crystal	case	method	remark	result
bare (111) slab of bixbyite-phase In$_2$O$_3$	surface In atom (bonded to 5 O, and to S of the adsorbate; 1.2 Å below the adsorbate-free surface's top heavy atom) beside intact adsorbed EtSH, coverage 0.56 per nm²	HSE06 ΔSCF on r2SCAN+rVV10 geometries	its lab check passed, but had no case like this; at best metastable, as a reacted form is lower	core-level In 3d5/2 binding-energy shift (relative to the substrate's own line) 0.24 eV
H2 adsorbed on fluorinated anatase TiO2(101), with 5.2 terminal F and 5.2 bridging F per nm²	coverage 0.86 per nm², intact	r2SCAN+rVV10	not checked against measurements	adsorption energy (negative if bound) -0.06 eV